{"compound": "Ruddlesden–Popper Ca3Mn2O7", "space_group": "Cmc21, #36", "method": "r2SCAN, with HSE06's ε∞", "maximum phonon frequency ω_max at Γ (with NAC) [cm-1]": 808}
{"compound": "Sc5As4Te", "space_group": "P63/mmc", "system": "(10-12) surface", "method": "r2SCAN+rVV10", "γ_surf [J m-2]": 1.37}
{"compound": "GeS2F12", "space_group": "Pnnm, #58", "method": "r2SCAN+rVV10", "volumetric mass density [g/cm3]": 2.91, "energy above the convex hull of competing phases [meV atom⁻¹]": -17, "cohesive energy (E_coh) [eV atom⁻¹]": 3.49}
{"compound": "BaTi2O5 (barium titanium oxide)", "space_group": "Pnma, #62", "method": "HSE", "calculated lowest direct bandgap [eV]": 4.87, "volumetric mass density [g/cm3]": 4.71, "energy above the convex hull of competing phases [meV atom⁻¹]": -14, "measured": "BaTi2O5 (monoclinic, C2): density = 5.2 g/cm³ (single crystal)"}
{"compound": "intermetallic ScHfOs2", "space_group": "Fm-3m, #225", "system": "(211) surface plane", "method": "r²SCAN", "γ_surf [J m-2]": 2.80}
{"compound": "intermetallic LaGa2Al2", "space_group": "I4/mmm, #139", "system": "(103) surface plane", "method": "r²SCAN", "γ_surf [J m-2]": 0.82}
{"compound": "Sc3Al2B2 (scandium aluminum boride)", "space_group": "Cmmm, #65", "method": "a learned potential, on slabs that it relaxed and DFT didn't", "mean surface energy γ of the equilibrium morphology (slabs relaxed by ML force field, not by DFT) [J m-2]": 1.99, "surface area share of the dominant form in the equilibrium morphology (slabs relaxed by ML potential, not DFT) [%]": 21, "equilibrium morphology flatness from MLFF-optimised slabs without DFT re-optimisation": 1.181, "equilibrium crystal shape (ECS) elongation from MLFF-relaxed slabs without DFT relaxation": 1.01, "sphericity Ψ of the Wulff construction from slabs optimized with a machine-learned interatomic potential and not with DFT": 0.97}
{"compound": "MgAuSb (magnesium gold antimonide)", "space_group": "F-43m, #216", "method": "r²SCAN", "volumetric mass density [g/cm3]": 8.40, "energy above the convex hull of competing phases [meV atom⁻¹]": -69, "cohesive energy (E_coh) [eV atom⁻¹]": 3.03, "D(E_F) [per eV per atom]": 0.13}
{"compound": "Ba3CoN3 (barium cobalt nitride)", "space_group": "P63/m, #176", "system": "(0001) surface plane", "method": "RPBE", "remark": "relaxed again to an a axis 6% longer than its try's", "ΔE_H (RPBE) [eV]": -0.55}
{"compound": "Tl2LaCl5", "space_group": "Pnma", "method": "an estimate of Ce³⁺'s light (r2SCAN+U ΔSCF and a learned potential's force constants)", "predicted Stokes shift ΔS of the Ce³⁺ activator [eV]": 0.12, "est. emission FWHM per band (Ce³⁺ doublet, 300 K) [meV]": 132}
{"compound": "alpha-Ta2C", "method": "r²SCAN", "modulus of rigidity [GPa]": 149, "elastic modulus [GPa]": 377}
{"compound": "Cr5Se8", "space_group": "C2/m", "method": "optB88-vdW", "net magnetic moment μ [μB/atom]": 0.00}